{"formula": "Y2TaNbO8", "sg": "P1", "xc": "r²SCAN", "remark": "doubtful: it includes the strain energy of another functional's geometry", "energy of mixing from YNbO4 and YTaO4 in the P21 structure [meV/atom]": 0.250}